According to r²SCAN+rVV10, the reaction Al-O + H2O → Al-OH + H-O of one molecule with one Al-O bond in amorphous Al3O3N network (single representative site, d(Al–O) = 1.84 Å, attacked Al coordination: 3 O + 1 N, leaving O coordination: 3 Al, ∠Al–O–Al = 112° and 141° to the breaking bond) (remark: a learned potential made the glass) has a theoretical gap of the cell at Γ (before the molecule comes) of 3.90 eV.
At the RPBE-D3//r²SCAN+rVV10 level, adsorbed InCl3 on the Si0.5Ge0.5(100)-2×1 surface with singly H-terminated dimers (one H per dimer atom) (coverage 0.82 × 10¹⁴ cm⁻², molecular state) (remark: not checked against measurements; one random arrangement of the alloy; counts from the monomer, though the vapour can be largely dimers; at best metastable, as a reacted form is lower in r2SCAN+rVV10) shows an adsorption energy (negative if bound) of -0.68 eV.
At the rev-vdW-DF2//r²SCAN+rVV10 level, the reaction B2H6 → H* + B2H5* (dissociative adsorption) on bare Ru(0001) (1.01 nm² cell) (remark: not checked against measurements; other bonds change too) shows a reaction energy (from the separated reactants to the product) of -3.22 eV.
At the ωB97X-D3(BJ) level, the transition state of the gas-phase silylation RhCl(PF3)2 + Si2H6 → Rh(SiH3)(PF3)2 + SiH3Cl (singlet path, step 2 of 2) shows a Si-Cl distance (bond that the reaction forms) of 2.19 Å and a Si-Cl Mayer bond order (bond that the reaction forms) of 0.79.
According to LAK on r²SCAN geometries, an O atom (neighbours Ga at 1.79 Å (which has 3 O), In at 2.11 Å (5 O), In at 2.29 Å (5 O); 2.33 Å from the defect) at an O vacancy holding one H (charge +1; as H on metal; the missing O was bonded to 2 In, 1 Ga and 1 Zn; nearest metals Ga at 1.6 Å, Zn at 2.0 Å, In at 2.2 Å, In at 2.6 Å and Zn at 3.3 Å) in InGaZnO4 (amorphous, quench rate = 3 K/ps) (remark: such values missed their lab check; a learned potential made the glass; the sign means little, as η is near 1) has a quadrupole coupling C_Q of ¹⁷O of -3.82 MHz and a field-gradient asymmetry η of 0.99.
At the ωB97M-V/C-PCM//B3LYP-D4 with no outer waters and a literature proton hydration energy level, the aqueous half-reaction [MnF4(H2O)2]⁻ + e⁻ ⇌ [MnF4]²⁻ + 2 H2O (remark: the same calculation in ωB97M-V/SMD missed its lab check) shows a standard reduction potential vs SHE of 0.11 V.
At the rev-vdW-DF2//r²SCAN+rVV10 level, the removal of one surface atom as GeBr2(g) on initially clean Ge(100)-p(2×2) with buckled dimers after adsorption of 3.1 Br atoms per nm² (1.28 nm^2 surface supercell) (remark: not checked against measurements; an upper bound) shows a removal energy (at the easiest site found, with any ligands taken from the surface) of 2.91 eV.
According to ωB97M-V/SMD//B3LYP-D4, the second transition state in the aqueous cleavage of the Si-N bond of Si(NH2)(OH)2-N(SiH3)2 (a cluster model of silicon nitride) by water (3 further explicit waters, in pure water, associative path; at this point: H transfer) has a Si-N Wiberg bond order (bond to the leaving group) of 0.46, an intrinsic atomic orbital charge on the central Si of 1.83 e and an intrinsic atomic orbital charge on the leaving N of -1.18 e.
At the RPBE ΔSCF on r²SCAN+rVV10 geometries level, an N atom (bonded to H and 2 Si) of intact adsorbed SiMe3(NHSiMe3) on clean RuAl(110) surface (areal coverage of 1.00 per square nanometer) (remark: its lab check passed, but had no case like this; at best metastable, as a reacted form is lower) shows a core-level N 1s binding energy (from the Fermi level, calibrated to one measured line) of 397.76 eV.
At the DFT (r2SCAN) level, interstitial hydrogen in amorphous gallium zinc oxide (Ga:Zn = 1:1) (EF at CBM, ½H2 as reference state, 162-atom structure no. 5) (remark: a learned potential made the glass; not checked against measurements) shows a formation energy at the most stable site (charge +1) of -0.56 eV, a formation energy at the most stable site (charge -1, counting only the hydride at -1) of 0.38 eV and a formation energy at the most stable site (charge -1, as a hydroxyl beside two trapped electrons) of 0.15 eV.
At the harmonic transition-state theory on RPBE//rev-vdW-DF2 level, the reaction Ni(Cp)* → Ni* + (Cp)* on Al/Ni-terminated NiAl(110) precovered with 2.1 I per nm² (cell cross-section 0.94 nm^2) (remark: only an estimate, as no saddle converged) shows a log10 of the forward rate constant in s⁻¹ (200 °C) of -6.9, a log10 of the forward rate constant in s⁻¹ (300 °C) of -3.5, a log10 of the forward rate constant in s⁻¹ (400 °C) of -1.0 and a log10 of the backward rate constant in s⁻¹ (300 °C, per site at unit coverages) of 9.4.
At the r²SCAN+rVV10 level, a substrate-free film of 6 cation planes cut parallel to (100) from a halite-type AlN crystal (Fm-3m) (uncovered surfaces) (remark: not checked against measurements; the k-mesh can miss a band edge) shows an electron affinity (from the bulk band edge, mean of both faces) of -0.72 eV.
According to rev-vdW-DF2, AlBr3 on Al-terminated Al3Ti(110) (remark: this method missed its lab check on binding energies) has a harmonic free energy of adsorption at 10 Pa (200 °C) of -0.90 eV, a harmonic free energy of adsorption at 10 Pa (300 °C) of -0.65 eV and a harmonic free energy of adsorption at 10 Pa (400 °C) of -0.39 eV.
According to r²SCAN+rVV10, Hf(OMe)4 adsorbed on β-Si3N4(0001) with 6.0 F and 6.0 NH per nm² (coverage 0.67 × 10¹⁴ cm⁻², molecular state) (remark: at best metastable, as a reacted form is lower in r2SCAN+rVV10) has a net Bader charge on the adsorbate of 0.04 e and a vacuum level shift on adsorption of -0.49 eV.
According to scalar-relativistic LDA, the Rh–Hf pair (neutral atoms, isolated) (b = 0 trajectory on the lowest electronic state found, as a function of relative translational energy) (remark: not checked against measurements; lacks spin-orbit coupling, which matters here) has a distance of closest approach (at 1 eV) of 1.605 Å, a distance of closest approach (at 3 eV) of 1.570 Å, a distance of closest approach (at 10 eV) of 1.486 Å, a distance of closest approach (at 30 eV) of 1.347 Å and a distance of closest approach (at 100 eV) of 1.141 Å.
At the r²SCAN+rVV10 level, hexanethiol adsorbed on bare Cu(111) (0.88 nm² cell) (remark: crowded by its periodic images) shows a change in the cell's dipole moment on adsorption (positive if its positive end points outward) of 0.63 e Å, a change in work function on adsorption of -1.28 eV, a zero-point correction to the adsorption energy of -0.01 eV and a harmonic entropy of adsorption (250 °C, 1 bar) of -191 J/(mol K).